* C₃Nb₆Te₅ [Cm, No. 8]: GGA-PBE magnetic moment per atom 0.00 μB/atom
* Al₃Cs₂F₁₃Tl₂ [P4/mmm, No. 123]: r²SCAN magnetic moment per atom 0.00 μB/atom
* O₆Ra₂Sr [C2/m, No. 12]: HSE magnetic moment per atom 0.00 μB/atom
* Pt₃Yb [Pm3̄m, No. 221]: r²SCAN magnetic moment per atom 0.00 μB/atom
* Be₃N₃Sb [P3̄, No. 147]: r2SCAN+rVV10 magnetic moment per atom 0.00 μB/atom
* silver(I) iodide [P3m1, No. 156]: r2SCAN+D4 magnetic moment per atom 0.00 μB/atom
* NaO₃RbSn₂ [R32, No. 155]: r2SCAN+rVV10 magnetic moment per atom 0.00 μB/atom
* CI₂Y₂ [R3̄m, No. 166]: r2SCAN+D4 magnetic moment per atom 0.00 μB/atom
* C₂ClSc₃ [P6₃/mmc, No. 194]: r2SCAN+rVV10 magnetic moment per atom 0.00 μB/atom
* Mn₅S₃Se₂ [C2, No. 5]: r2SCAN+rVV10 magnetic moment per atom 0.00 μB/atom
* Ta₃Te₂W [Pmma, No. 51]: r2SCAN+rVV10 magnetic moment per atom 0.00 μB/atom
* Br₄InK₃ [Pm3̄m, No. 221]: r²SCAN magnetic moment per atom 0.00 μB/atom
* CuO₄SrTe [Cc, No. 9]: r2SCAN+rVV10 magnetic moment per atom 0.00 μB/atom
* strontium hexafluorotitanate [Fm3̄m, No. 225]: PBE0 magnetic moment per atom 0.00 μB/atom
* Br₇MnWZn [C222₁, No. 20]: r2SCAN+U+rVV10 magnetic moment per atom 0.00 μB/atom
* Ir₆PY₂ [R3̄m, No. 166]: r²SCAN magnetic moment per atom 0.00 μB/atom
* FeBe [P63/mmc]: r²SCAN magnetic moment per atom 0.00 μB/atom
* Y(OH)3 [P63/m]: GGA-PBE magnetic moment per atom 0.00 μB/atom
* LaNbSiH [P4/nmm]: r²SCAN magnetic moment per atom 0.00 μB/atom
* F₅Mn₄N [Cmmm, No. 65]: r2SCAN+U magnetic moment per atom 0.00 μB/atom
* NaMgF3 [Cmcm]: HSE magnetic moment per atom 0.00 μB/atom
* indium(III) fluoride [R3̄c, No. 167]: r2SCAN+U+rVV10 magnetic moment per atom 0.00 μB/atom
* Cr₂O₆Si [P4₂/mnm, No. 136]: r²SCAN magnetic moment per atom 0.44 μB/atom
* AlCo₇ [Im3̄m, No. 229]: r²SCAN magnetic moment per atom 1.61 μB/atom